DFT results

MgThN2 (space group R-3m) by r2SCAN -> heat of formation -1.32 eV/atom
MgGeO3 (space group C2221) by r2SCAN -> heat of formation -2.22 eV/atom; vs observed: MgGeO3 (phase not stated): formation enthalpy -1208.3 kJ/mol (298 K)
V3Co2NiSi3 (space group #38) by r2SCAN -> heat of formation -0.54 eV/atom
MnInF3 (space group Pm-3m) by r2SCAN+U -> heat of formation -2.46 eV/atom